Computed values

cubic GaP, complex formed by zinc on the gallium site and zinc on the gallium site, charge -1, spin 1/2, about C2v symmetry, nucleus: P with 4 Ga at 2.35 to 2.37 Å, 3.84 Å from the atom with the most spin, mean of 4 alike
functional: PBEsol on HSE06 geometries
remark: probably depends on the cell's size; the isotropic part lacks core polarization; in a test radical the isotropic part was over 25% off the all-electron value
isotropic component of the phosphorus-31 hyperfine tensor: 4.57 MHz
anisotropic part of the ³¹P hyperfine tensor, (A∥ − a_iso)/2: 6.89 MHz